Simulation summary

## cubic Y2O3, nearest-neighbor V_O–Si_Y pair, charge +1, on the Y site with 6 O at 2.25 to 2.33 Å, atom: Y with 5 O at 2.20 to 2.29 Å, 2.4 Å from the defect
r2SCAN results
ground-state q_Bader(Y): 2.12 e
defect-induced change in the Bader charge on yttrium: -0.08 e